According to r2SCAN, antisite B on the N sublattice paired with C replacing N in hexagonal boron nitride (at the measured lattice, charge +3, atom: N with 4 B at 1.54 to 1.58 Å, 1.5 Å from the defect) has a Bader charge of N (ground state) of -2.25 e and a change in the Bader charge of N (from the perfect crystal) of -0.03 e.

At the r2SCAN on r2SCAN+rVV10 geometries level, an N atom (in C4H12NO3Si; bonded to 2 C and Si; accepting an H bond from O) of the adsorbed product of the step O-SiH2(NEt2)* + O3 → O-SiH(NEt2)(OOOH)* (earlier: SiH2(NEt2)2 binds at O-H and loses NEt2 as HNEt2) on α-cristobalite SiO2(101) with 4.9 Q³ silanols/nm² (adsorbed at a surface density of 0.61 × 10¹⁴ per cm²) (remark: the product may have lower forms) shows a Bader charge of N (ground state) of -1.54 e, a Bader charge of N (with the core hole, counting its charge) of -1.33 e and an adsorbate's gain of Bader electrons with the core hole (which overstates the charge transfer) of 0.13.

According to r2SCAN on r2SCAN+rVV10 geometries, an N atom (in C16H41HfN4; bonded to 2 C and Hf; one of 3 alike) of reacted Hf(NEt2)4 (turned into C16H41HfN4 (with H from the slab, on O)) on Si(100)-(2×1), with one OH and one H on each dimer, and every OH on the same side of the row (coverage 0.42 per nm²) (remark: the surface is metastable, as it has a lower form; other products may be lower) has a Bader charge of N (ground state) of -1.28 e, a Bader charge of N (with the core hole, counting its charge) of -1.20 e, an adsorbate's gain of Bader electrons with the core hole (which overstates the charge transfer) of 0.12 and a range of the initial-state N 1s shifts over the like atoms (highest less lowest) of 0.25 eV.

At the r2SCAN on r2SCAN+rVV10 geometries level, an N atom (bonded to 2 C and Zr; one of 3 alike) of intact adsorbed Zr(NMe2)4 on a-Al2O3 (7.2 OH/nm²) (adsorbed at a surface density of 0.45 × 10¹⁴ per cm²) (remark: one small patch, and a learned potential made the glass; the surface is metastable, as it has a lower form; at best metastable, as a reacted form is lower) shows a Bader charge of N (ground state) of -1.28 e, a Bader charge of N (with the core hole, counting its charge) of -1.20 e, an adsorbate's gain of Bader electrons with the core hole (which overstates the charge transfer) of 0.10 and a range of the initial-state N 1s shifts over the like atoms (highest less lowest) of 0.35 eV.